{"compound": "nickel orthosilicate spinel", "system": "+3% biaxial (001) strain at constant perpendicular cell length", "method": "r²SCAN", "computed band gap [eV]": 2.21}
{"compound": "CdBaAsF", "space_group": "P4/nmm, tetragonal", "system": "under uniaxial strain of +0.75% in the [001] direction", "method": "GW (G₀W₀@HSE06)", "computed band gap [eV]": 1.98}
{"compound": "RuY", "space_group": "Pm-3m, cubic", "method": "PBEsol+DMFT", "computed band gap [eV]": 0.00}
{"compound": "Pb4MgS5", "space_group": "R-3m, rhombohedral", "system": "under uniaxial strain of -1% in the [11-20] direction", "method": "HSE06", "computed band gap [eV]": 0.68}
{"compound": "C3H6O", "space_group": "P21/c", "method": "MS0", "computed band gap [eV]": 4.26}
{"compound": "Ba2NbO4", "space_group": "I4/mmm", "method": "HSE06", "computed band gap [eV]": 0.00}
{"compound": "CaAgAsS4", "space_group": "I-4", "system": "I-4 order with 100% unlike pairs", "method": "B1WC", "remark": "doubtful: the cells may differ in a second way, such as a distortion that only some of them made, so their differences needn't come from the stated change", "computed band gap [eV]": 3.00}
{"compound": "Hg3SeTe2", "space_group": "I-4m2", "system": "at 6 GPa", "method": "r²SCAN", "computed band gap [eV]": 0.00}
{"compound": "CsNaZn2P2", "space_group": "P4mm", "method": "HSE06", "computed band gap [eV]": 1.18}
{"compound": "Mn2Fe4CoNi5", "space_group": "Pmm2", "method": "PBEsol", "computed band gap [eV]": 0.00}
{"compound": "Zn3Cr", "space_group": "I4/mmm, tetragonal", "method": "HISS", "computed band gap [eV]": 0.00}
{"compound": "AgPd5", "space_group": "C2/m, monoclinic", "system": "+2% biaxial (001) strain at constant perpendicular cell length", "method": "HISS", "computed band gap [eV]": 0.00}